First-principles data

compound  symmetry  theory  magnetization M [μ_B/atom]
B1 Na1 S2  R-3c  r2SCAN  0.00
Li6 O2 Po1  Fd-3m  r2SCAN  0.00
Al1 Be1 F7 Zn1  P21/m  r2SCAN  0.00
matlockite (PbClF)  P4/nmm  HSE06+D3  0.00